{"compound": "gas-phase dissociative electron attachment e⁻ + YEt2(OH) → YEt2 + OH⁻", "method": "ωB97M-V//ωB97X-D3(BJ)", "remark": "not checked against measurements", "thermochemical threshold energy at 0 K [eV]": 3.91}